According to r2SCAN, Pr2BeSb4 (space group P-4m2) (remark: 4f levels left out) has a calculated band gap of 0.00 eV.

At the r2SCAN level, Nb6AuSb (space group Pm-3) shows a calculated band gap of 0.00 eV.